Calculated properties

At the DFT-HSE06 level, Mg on Al's site next to a vacancy of Al in α-Al2O3 (R-3c) (remark: Mg_Al–v_Al(+2) can rearrange into a lower defect; the host may rearrange around Mg_Al–v_Al(+2); Mg_Al–v_Al can rearrange into a lower defect; another spin is within 0.1 eV) shows a net spin moment (charge +2) of 2 μB.
According to DFT-HSE06, Al on Hf's site next to La on Hf's site in HfZrO4 (Pc) (an ordered alloy) has a net spin moment (charge -2) of 0 μB.
According to DFT-HSE06, the Al_Hf–N_O pair in monoclinic HfO2 has a net spin moment (charge +3) of 1 μB, a net spin moment (charge +2) of 0 μB and a net spin moment (charge -2) of 0 μB.
According to DFT-HSE06, the C_O–K_i pair in α-quartz SiO2 (P3221) (remark: C_O–K_i(+2) may not be converged) has a net spin moment (charge +2) of 1 μB.
At the DFT-HSE06 level, the F_C–V_Si pair in 4H-SiC (P63mc) shows a net spin moment (charge +2) of 1 μB, a net spin moment (charge +1) of 2 μB, a net spin moment (charge 0) of 1 μB, a net spin moment (charge -1) of 0 μB, a net spin moment (charge -2) of 1 μB and a net spin moment (charge -3) of 0 μB.
According to DFT-HSE06, Cd_Ga in alpha-GaN has a net spin moment (charge 0) of 1 μB and a net spin moment (charge -1) of 0 μB.
At the DFT-HSE06 level, F on O's site next to a vacancy of In in bixbyite In2O3 (Ia-3) shows a net spin moment (charge -2) of 0 μB.
According to DFT-HSE06, Mg on Ga's site next to S on O's site in β-Ga2O3 (C2/m) has a net spin moment (charge +3) of 0 μB, a net spin moment (charge +1) of 0 μB and a net spin moment (charge -1) of 0 μB.